With DFT (r2SCAN), we obtain for the silver bismuth platinum oxide AgBi2PtO6 (space group R3) a R(450 nm) of 26 %, a R(550 nm) of 24 %, a R(633 nm) of 24 % and a R(650 nm) of 24 %.
With DFT (r2SCAN), we obtain for the yttrium silver silicide Y2AgSi2 (space group P4/mbm) a R(450 nm) of 46 %, a R(550 nm) of 41 %, a R(633 nm) of 42 % and a R(650 nm) of 41 %.
Calculations on ErRh3B (space group Pm-3m) with DFT (r2SCAN) yield a R(450 nm) of 63 %, a R(550 nm) of 53 %, a R(633 nm) of 54 % and a R(650 nm) of 54 %.
Calculations on Ge4P3 (space group R-3m) with r2SCAN+rVV10 yield a R(450 nm) of 76 %, a R(550 nm) of 74 %, a R(633 nm) of 74 % and a R(650 nm) of 73 %.
With r2SCAN+rVV10, we obtain for Y3Se4 (space group I4/mmm) a R(450 nm) of 24 %, a R(550 nm) of 19 %, a R(633 nm) of 15 % and a R(650 nm) of 14 %.
Calculations on MgZrPtZn intermetallic (space group F-43m) with DFT (r2SCAN) yield a R(450 nm) of 43 %, a R(550 nm) of 51 %, a R(633 nm) of 49 % and a R(650 nm) of 50 %.
Calculations on the lanthanum magnesium gallium nitride La2MgGaN (space group P4/mmm) with DFT (r2SCAN) yield a R(450 nm) of 47 %, a R(550 nm) of 49 %, a R(633 nm) of 54 % and a R(650 nm) of 55 %.
Calculations on Pd7Ag intermetallic (space group Fm-3m) with DFT (r2SCAN) yield a R(450 nm) of 64 %, a R(550 nm) of 67 %, a R(633 nm) of 70 % and a R(650 nm) of 70 %.